At the DFT-PBEsol level, the orthorhombic HfIrGe(100) surface (Pnma, #62) (d_slab = 6.5 Å) shows a vacuum work function of 3.29 eV.

At the vdW-DF2 level, a (100) film of Y2Pd2In (about 8 Å thick, with Ge for the outermost Pd) shows a vacuum work function of 3.85 eV.

According to optB86b-vdW, a neutral Mn-on-Al antisite in Mn4AlGe (Pmc21) (24-atom cell) has a N(E) within ~0.4 eV of EF of 1.168 states/eV per atom, a spin polarization near EF of -3.84 %, a total spin magnetic moment of the cell of 41.73 μ_B and a largest local magnetic moment (spin contribution) of 2.621 μ_B.

According to hybrid DFT (HSE06), Sb(Te) in orthorhombic PbCd3Se3Te (Pmm2, #25) (on 1 of 4 sublattice sites) has a calculated largest gap near EF of 1.624 eV and a calculated energy gap between occupied and unoccupied states of 0.000 eV.

According to DFT (LDA), the monoclinic Cd4HgO5(100) surface (C2/m, #12) (d_slab = 4.8 Å) has an electron affinity χ of 4.87 eV.

According to SOGGA, Tl substituting for Hg (site 1 of 2) in Hg3ZnTe4 (Amm2) (1 in 12) has a calculated energy gap between occupied and unoccupied states of 0.000 eV.

At the DFT-PBEsol level, rhombohedral MgAlInSnO6 (R3, #146) shows a volume per atom of 11.0 Å^3/atom.

At the HSE03 level, a neutral H interstitial in ZnGa5O8 (I-4m2) (28-atom cell) shows a N(E) within ~0.4 eV of EF of 0.042 states/eV per atom.

According to PBEsol+SOC, Na(Ni) in O1-nickel dioxide (on 1 of 9 sublattice sites) has a total spin magnetic moment of the cell of 2.997 μ_B, a largest local magnetic moment (spin contribution) of 0.326 μ_B and a max. abs. orbital moment on a single atom of 0.002 μ_B.

According to DFT (r2SCAN), Li(i)× in β-ferrous sulphate (48-atom supercell) has a calculated largest gap near EF of 0.763 eV and a calculated energy gap between occupied and unoccupied states of 0.000 eV.

According to PET-OMat-S (machine-learned potential), tetragonal Ti5Rh4Pt (P4/mmm, #123) (remark: without LO-TO splitting) has a highest-frequency Γ mode without LO–TO splitting of 275 1/cm.

According to r2SCAN+D3(BJ)-ATM, Na(Hf) (site 3 of 3) in trigonal Hf5TaC4N2 (P-3m1, #164) (on 1 of 15 sublattice sites) has a substitutional energy of 3.41 eV.